Computed values

wurtzite HgS (-3.6% uniaxial deformation along [11-20], cell otherwise fixed) was studied in BLYP, where its calculated E_gap equals 0.0 eV. Measurements on unstrained HgS (P3121) find a band gap of 2.1 eV (red form).

the magnesium zinc selenide MgZn5Se6 [Pmm2] was studied in HSE06@PBE, where its calculated direct band gap equals 2.513 eV.